First-principles data

When holes in TmBi2O4I (P4/mmm) is calculated with DFT-HSE06, the Seebeck coefficient S at T = 900 K and doping concentration 1e+18 cm⁻³ is 714 μV/K, the Seebeck coefficient S at T = 900 K and doping concentration 1e+19 cm⁻³ is 516 μV/K, the Seebeck coefficient S at T = 900 K and doping concentration 1e+20 cm⁻³ is 319 μV/K and the Seebeck coefficient S at T = 900 K and doping concentration 1e+21 cm⁻³ is 140 μV/K.
We ran HSE06 + SOC on electrons in CsAuF6 (R-3) (remark: The electrons are so heavy that they may hop rather than move in bands, which the calculation assumes) and found that its Seebeck coefficient S at T = 900 K and doping concentration 1e+18 cm⁻³ is -862 μV/K, its Seebeck coefficient S at T = 900 K and doping concentration 1e+19 cm⁻³ is -663 μV/K, its Seebeck coefficient S at T = 900 K and doping concentration 1e+20 cm⁻³ is -464 μV/K and its Seebeck coefficient S at T = 900 K and doping concentration 1e+21 cm⁻³ is -264 μV/K.
When electrons in Ba2CaWO6 (I4/m) is calculated with HSE06 + SOC, the Seebeck coefficient S at T = 900 K and doping concentration 1e+18 cm⁻³ is -740 μV/K, the Seebeck coefficient S at T = 900 K and doping concentration 1e+19 cm⁻³ is -542 μV/K, the Seebeck coefficient S at T = 900 K and doping concentration 1e+20 cm⁻³ is -345 μV/K and the Seebeck coefficient S at T = 900 K and doping concentration 1e+21 cm⁻³ is -161 μV/K.
When conduction-band electrons in barium metaniobate (#51) is calculated with HSE06 + SOC, the Seebeck coefficient S at T = 900 K and doping concentration 1e+18 cm⁻³ is -667 μV/K, the Seebeck coefficient S at T = 900 K and doping concentration 1e+19 cm⁻³ is -469 μV/K, the Seebeck coefficient S at T = 900 K and doping concentration 1e+20 cm⁻³ is -272 μV/K and the Seebeck coefficient S at T = 900 K and doping concentration 1e+21 cm⁻³ is -97 μV/K.
When conduction-band electrons in tetragonal indium monotelluride (#140) is calculated with r2SCAN + SOC (remark: The undoped crystal's own electrons and holes change the coefficient by 10 μV/K or more up to 10¹⁹ per cm³ at 300 K, up to 10²⁰ at 600 K and up to 10²⁰ at 900 K, and the second set's often at heavier doping and lower temperature too. Those values hang on the overlap, and on giving electrons and holes the same relaxation time. r2SCAN can close a real gap. HSE06 gives these bands a gap of 0.15 eV), the Seebeck coefficient S at T = 900 K and doping concentration 1e+18 cm⁻³ is -72 μV/K, the Seebeck coefficient S at T = 900 K and doping concentration 1e+19 cm⁻³ is -84 μV/K, the Seebeck coefficient S at T = 900 K and doping concentration 1e+20 cm⁻³ is -147 μV/K and the Seebeck coefficient S at T = 900 K and doping concentration 1e+21 cm⁻³ is -93 μV/K.
We ran HSE06 + SOC on conduction-band electrons in NaH4PO8S (#4) and found that its Seebeck coefficient S at T = 900 K and doping concentration 1e+18 cm⁻³ is -553 μV/K, its Seebeck coefficient S at T = 900 K and doping concentration 1e+19 cm⁻³ is -356 μV/K and its Seebeck coefficient S at T = 900 K and doping concentration 1e+20 cm⁻³ is -171 μV/K.
When holes in MgCd4S5 (I-4) is calculated with r2SCAN + SOC, the Seebeck coefficient S at T = 900 K and doping concentration 1e+18 cm⁻³ is 763 μV/K, the Seebeck coefficient S at T = 900 K and doping concentration 1e+19 cm⁻³ is 565 μV/K, the Seebeck coefficient S at T = 900 K and doping concentration 1e+20 cm⁻³ is 367 μV/K and the Seebeck coefficient S at T = 900 K and doping concentration 1e+21 cm⁻³ is 176 μV/K.
We ran r2SCAN + SOC on conduction-band electrons in Bi2TeO6 (#14) and found that its Seebeck coefficient S at T = 900 K and doping concentration 1e+18 cm⁻³ is -784 μV/K, its Seebeck coefficient S at T = 900 K and doping concentration 1e+19 cm⁻³ is -586 μV/K, its Seebeck coefficient S at T = 900 K and doping concentration 1e+20 cm⁻³ is -387 μV/K and its Seebeck coefficient S at T = 900 K and doping concentration 1e+21 cm⁻³ is -187 μV/K.
When holes in Ag2CdSnS4 (Pc) is calculated with HSE06 + SOC, the Seebeck coefficient S at T = 900 K and doping concentration 1e+18 cm⁻³ is 734 μV/K, the Seebeck coefficient S at T = 900 K and doping concentration 1e+19 cm⁻³ is 536 μV/K, the Seebeck coefficient S at T = 900 K and doping concentration 1e+20 cm⁻³ is 340 μV/K and the Seebeck coefficient S at T = 900 K and doping concentration 1e+21 cm⁻³ is 154 μV/K.
We ran r2SCAN + SOC on conduction-band electrons in CdSbS2Br (#12) and found that its Seebeck coefficient S at T = 900 K and doping concentration 1e+18 cm⁻³ is -648 μV/K, its Seebeck coefficient S at T = 900 K and doping concentration 1e+19 cm⁻³ is -449 μV/K, its Seebeck coefficient S at T = 900 K and doping concentration 1e+20 cm⁻³ is -251 μV/K and its Seebeck coefficient S at T = 900 K and doping concentration 1e+21 cm⁻³ is -52 μV/K.
We ran r2SCAN + SOC on conduction-band electrons in Sn2SiS4 (#14) and found that its Seebeck coefficient S at T = 900 K and doping concentration 1e+18 cm⁻³ is -710 μV/K, its Seebeck coefficient S at T = 900 K and doping concentration 1e+19 cm⁻³ is -511 μV/K, its Seebeck coefficient S at T = 900 K and doping concentration 1e+20 cm⁻³ is -313 μV/K and its Seebeck coefficient S at T = 900 K and doping concentration 1e+21 cm⁻³ is -118 μV/K.
When free holes in tungstenite (tungsten disulfide) (#194) is calculated with HSE06 + SOC, the Seebeck coefficient S at T = 900 K and doping concentration 1e+18 cm⁻³ is 586 μV/K, the Seebeck coefficient S at T = 900 K and doping concentration 1e+19 cm⁻³ is 389 μV/K, the Seebeck coefficient S at T = 900 K and doping concentration 1e+20 cm⁻³ is 205 μV/K and the Seebeck coefficient S at T = 900 K and doping concentration 1e+21 cm⁻³ is 85 μV/K.
When free holes in AlMnSi (#107) is calculated with HSE06 + SOC, the Seebeck coefficient S at T = 900 K and doping concentration 1e+18 cm⁻³ is 804 μV/K, the Seebeck coefficient S at T = 900 K and doping concentration 1e+19 cm⁻³ is 606 μV/K, the Seebeck coefficient S at T = 900 K and doping concentration 1e+20 cm⁻³ is 409 μV/K and the Seebeck coefficient S at T = 900 K and doping concentration 1e+21 cm⁻³ is 222 μV/K.
We ran r2SCAN + SOC on free holes in Sn2In2O7 (#227) (remark: The undoped crystal's own electrons and holes change the coefficient by 10 μV/K or more up to 10¹⁸ per cm³ at 900 K, and the second set's often at heavier doping and lower temperature too. Those values hang on the gap, and on giving electrons and holes the same relaxation time. r2SCAN usually makes a gap too narrow. HSE06 gives these bands a gap of 1.96 eV) and found that its Seebeck coefficient S at T = 900 K and doping concentration 1e+18 cm⁻³ is 664 μV/K, its Seebeck coefficient S at T = 900 K and doping concentration 1e+19 cm⁻³ is 602 μV/K, its Seebeck coefficient S at T = 900 K and doping concentration 1e+20 cm⁻³ is 406 μV/K and its Seebeck coefficient S at T = 900 K and doping concentration 1e+21 cm⁻³ is 213 μV/K.
We ran r2SCAN + SOC on holes in PdP2O6 (Pmna) (remark: The holes are so heavy that they may hop rather than move in bands, which the calculation assumes) and found that its Seebeck coefficient S at T = 900 K and doping concentration 1e+18 cm⁻³ is 844 μV/K, its Seebeck coefficient S at T = 900 K and doping concentration 1e+19 cm⁻³ is 646 μV/K, its Seebeck coefficient S at T = 900 K and doping concentration 1e+20 cm⁻³ is 448 μV/K and its Seebeck coefficient S at T = 900 K and doping concentration 1e+21 cm⁻³ is 247 μV/K.
We ran r2SCAN + SOC on conduction-band electrons in ordered Sr0.8Ca0.2Te (#139) and found that its Seebeck coefficient S at T = 900 K and doping concentration 1e+18 cm⁻³ is -623 μV/K, its Seebeck coefficient S at T = 900 K and doping concentration 1e+19 cm⁻³ is -425 μV/K, its Seebeck coefficient S at T = 900 K and doping concentration 1e+20 cm⁻³ is -233 μV/K and its Seebeck coefficient S at T = 900 K and doping concentration 1e+21 cm⁻³ is -79 μV/K.